crystal & space group & system & theory & remark & computed VBM–CBM gap [eV] & experiment \\
\hline
hexagonal Hf$_3$Pd$_2$In$_3$ & P$\bar{6}$2m & - & HSE03 & - & 0.0 & - \\
rhombohedral CrTa$_2$NbN$_4$ & R3m & - & OFR2 & - & 0.0 & - \\
Hf2CrNi & P4/mmm & - & r2SCAN+SOC & - & 0.0 & - \\
triclinic FeTeCl$_7$ & P1 & at 8 GPa & r2SCAN0 & - & 3.4 & - \\
monoclinic PtMoS$_4$ & C2/m & on the lattice of PtMoSe4 & r2SCAN+rVV10 & - & 0.0 & - \\
CrInF6 & R-3 & - & QSGW & - & 9.3 & - \\
tetragonal strontium hafnate & - & +1.5% uniaxial strain along [110] & GLLB-SC & - & 7.1 & unstrained SrHfO3 (cubic perovskite, Pm-3m): band gap 6.1 eV \\
TiPdPb & F-43m & - & QSGW & - & 0.6 & - \\
Sc4AsS4 & C2/m & - & HSEsol & - & 0.0 & - \\
orthorhombic Sr$_2$Os$_4$GeP$_3$ & Amm2 & - & N12 & - & 0.0 & - \\
rhombohedral Ba$_3$ZnSe$_4$ & R$\bar{3}$c & +0.8% uniaxial strain along [0001] & B1WC & - & 2.7 & - \\
tetragonal CsTlRuBr$_6$ & P4$_2$/mmc & - & DFT-r2SCAN & - & 0.0 & - \\
Ta5Nb & P-3m1 & - & DFT-r2SCAN & - & 0.0 & - \\
monoclinic Cs$_3$RbRhO$_4$ & Cm & +1.8% shear strain between [010] and [100] & M08-HX & - & 5.1 & - \\
tetragonal AgInAl$_5$ & P4/mmm & on the lattice of AgInGa5 & DFT-r2SCAN & - & 0.0 & - \\
Sc3FeS6 & R-3 & spins alternating (0001) planes & DFT-HSE06 & doubtful & 0.6 & - \\
trigonal MnTaNb & P3m1 & on the lattice of TiTaNb & DFT-HSE06 & - & 0.0 & - \\
hexagonal ZrVSi & P$\bar{6}$2m & - & PBEsol+DMFT & - & 0.0 & - \\
orthorhombic InB$_3$N$_2$P$_2$ & Pmm2 & +3% biaxial strain in the (010) plane & HSEsol & - & 0.7 & - \\
hexagonal YAgSi & P6$_3$/mmc & - & DFT-HSE06 & - & 0.0 & - \\
triclinic rubidium orthosilicate & P$\bar{1}$ & -1% uniaxial strain along [100] & DFT (LDA) & - & 2.4 & - \\
monoclinic C$_3$H$_9$ClSn & P2$_1$/m & - & HSE06+D3 & - & 6.0 & - \\
orthorhombic Ti$_3$Nb$_2$Ru$_3$ & Cmmm & +1.5% shear strain between [010] and [100] & DFT-PBEsol & - & 0.0 & - \\
triclinic C$_6$H$_{22}$Br$_4$N$_2$Sn & P$\bar{1}$ & - & DSH & - & 6.9 & - \\
tetragonal IrRh$_2$Pt$_{12}$ & I4/m & - & OFR2 & - & 0.0 & - \\
monoclinic C$_7$H$_4$NiO$_2$S$_7$ & C2/c & at 2 GPa & vdW-DF-cx & - & 0.4 & - \\
BaY2N2 & I4/mmm & on the lattice of BaY2O2 & DFT (LDA) & - & 0.0 & - \\
orthorhombic CsRbO$_2$ & C222$_1$ & C2 order with 75% unlike pairs & DD-r2SCANH & - & 4.8 & - \\
monoclinic CsRbAgP & P2$_1$/m & - & DFT-HSE06 & - & 1.7 & - \\
orthorhombic MgZn$_3$STe$_3$ & Amm2 & +2% uniaxial strain along [100] & DFT-HSE06 & - & 1.4 & - \\
tetragonal TiNbSb & I4mm & - & DFT-HSE06 & - & 0.0 & - \\
orthorhombic MnCu$_2$ & Cmcm & - & AM05 & - & 0.0 & - \\